First-principles data

Crystal; Symmetry; Theory; Remark; Result
BaSrZrO4; I4mm; DFT-r2SCAN; -; density 5.56 g cm⁻³
CaAu3Ge; I4mm; DFT-r2SCAN; -; electronic density of states N(EF) with SO coupling 0.36 per eV per atom
NbTi3Zn2; P4/mmm; DFT-r2SCAN; -; "Bader volume averaged over Ti sites 12.5 Å^3; Bader volume averaged over Nb sites 21.7 Å^3; Bader volume averaged over Zn sites 19.2 Å^3"
CaF6RbSc; Imma; DFT-r2SCAN; -; "density of states effective mass for electrons 0.65 mₑ; effective density of states in the conduction band at 300 K 1.3e+19 cm⁻³; energy separation to the next conduction band 0.28 eV; effective mass of a hole (m*h) 9.1 mₑ; mdh* 16 mₑ; VB effective density of states at 300 K 1.6e+21 cm⁻³"
Br4GdH2Y; P-6m2; DFT-HSE06; -; computed direct gap Eg^dir 4.60 eV
CeLi8O6; R-3; r2SCAN shifted to the HSE06 gap; -; "refractive index at 589 nm (E ⊥ c) 1.79; refractive index nc at 589 nm 1.84"
Ac2NaNbO6; P21/c; DFT-HSE06; -; "computed direct gap Eg^dir 5.24 eV; bandgap calculated with spin–orbit coupling (SOC) 5.07 eV; computed smallest direct gap including spin–orbit coupling (SOC) 5.20 eV"
Mg6MnO8Zn; P4/mmm; r2SCAN+U; -; "shear modulus G 113 GPa; Young's modulus of elasticity 277 GPa; ν 0.22; density 4.26 g cm⁻³; K 168 GPa; AU 0.19"
Ni2Pt4Cu3; C2/m; DFT-r2SCAN; metallic, and in good metals electrons carry most of the heat; "bulk modulus divided by modulus of rigidity 2.90; speed of sound (longitudinal) 4.50 km s⁻¹; transverse wave speed cT 2.19 km s⁻¹; average sound velocity 2.46 km s⁻¹; Debye characteristic temperature 310 K; lower limit of lattice thermal conductivity 0.89 W/(m K)"
Au5La2Pd5; Pmmm; DFT-r2SCAN; -; "spectral width of the hyperbolic regime 0.00 eV; average interband ε₂ between 800 and 2500 nm 38"
Cl5Cs4In; I4; r2SCAN+rVV10 shifted to the HSE06 gap; -; "refractive index at 589 nm (E ⊥ c) 1.75; refractive index nc at 589 nm 1.76"
ordered Ba0.5Sr0.5CoO3; P-6m2; r2SCAN+U; -; formation energy per atom -1.9 eV/atom
AlHf2Mn2; P4/mbm; DFT-r2SCAN; -; "number of electrons in occupied 5d states per Hf atom 3.2; normalized first moment of the occupied Hf 5d projected density of states about EF -2.17 eV; number of electrons in occupied 3d states per Mn atom 5.7; normalized first moment of the occupied Mn 3d projected density of states about EF -2.55 eV; number of electrons in occupied 3p states per Al atom 2.5; normalized first moment of the occupied Al 3p projected density of states about EF -2.76 eV"
Au2BaGa3; P6/mmm; DFT-r2SCAN; -; "number of electrons in occupied 4p states per Ga atom 2.4; normalized first moment of the occupied Ga 4p projected density of states about EF -3.34 eV"
CoMn6Rh; P4/mmm; DFT-r2SCAN; -; "ρλ along the worst axis 18.5 ×10⁻¹⁶ Ω m²; transport spin polarization -39 %"
AsCs2H3O8Se; P-1; DFT-HSE06; -; computed E_gap 6.1 eV